Q: What does r2SCAN meta-GGA give for Mo at the Σ5 (210)[001] symmetric tilt grain boundary in fcc Ir (substituting on the most open Ir site, one solute atom per 0.83 nm²) (remark: this method missed its lab check)?
A: The ΔE_seg (bulk Ir substitutional reference, negative = exothermic segregation) is 0.26 eV.

Q: What does r2SCAN meta-GGA give for P at the coincidence interface of Ir(111) with Ti-terminated TiN(111) (substituting for Ir 1.2 Å from the interface plane, one solute atom per 1.02 nm², matched at 16:13 surface cells, rotated by 13.9°, TiN strained by 0.8% and 0.8%) (remark: not checked against measurements; an idealized interface, with no sites tried inside the TiN)?
A: The ΔE_seg (bulk Ir substitutional reference, negative = exothermic segregation) is -1.06 eV.